| crystal | space group | system | functional | remark | result |
|---|---|---|---|---|---|
| Cs3PS3 | R3m, No. 160 | - | PBEsol | - | arithmetic mean of the Voigt and Reuss shear moduli 7.58 GPa; Hill Young's modulus EH 19.44 GPa; elastic stiffness c11 20.24 GPa; elastic stiffness c12 5.59 GPa; elastic stiffness c13 12.79 GPa |
| Ba2AlTaO6 | Fm-3m, No. 225 | - | B1WC | - | theoretical electronic band gap 5.07 eV |
| CoSi | Pnma | - | GFN1-xTB (tight binding) | doubtful: it relaxed to a cell whose proportions differ from the given one's by over 8% | softest optical mode frequency at q = 0 (negative if unstable) 118.8 1/cm |
| Ti2Zr4B3C | C2, No. 5 | - | TM | - | E_form -0.48 eV/atom |
| NbRuRhAl | I-4m2, No. 119 | using the NbRuNiAl cell parameters | LDA | - | near-Fermi-level density of states (DOS, window half-width ≈ 0.2 eV) 0.355 states/eV per atom; average Fermi velocity 5.743 10⁵ m/s |
| YAlSi | I41md | - | r2SCAN | - | a-axis length 4.108 angstrom; unit-cell edge length c 14.43 angstrom; density ρ 3.926 g/cm^3; average distance from each atom to its closest neighbor 2.631 angstrom |
| Na2SiSO6 | R3, No. 146 | - | PBEsol | - | atomic volume 9.8 Å3/atom |
| Cs3TaS2Se2 | Fmm2 | -2% biaxial strain in the (001) plane | HSE06 | without LO-TO splitting | highest Γ-point phonon frequency 438 1/cm |
| WC-type MoN | P-6m2, No. 187 | - | HSE06 | - | near-Fermi-level density of states (DOS, window half-width ≈ 0.2 eV) 0.435 states/eV per atom; average Fermi velocity 7.828 10⁵ m/s |
| NiPd3Si8 | Pm-3m | - | LDA | - | E_form -0.32 eV/atom |
| Cu3AlS4 | I-42m, No. 121 | - | LDA | - | near-Fermi-level density of states (DOS, window half-width ≈ 0.2 eV) 0.639 states/eV per atom |
| CsAlH4 | F-43m, No. 216 | - | SCAN0 | - | theoretical minimum direct energy gap 6.611 eV |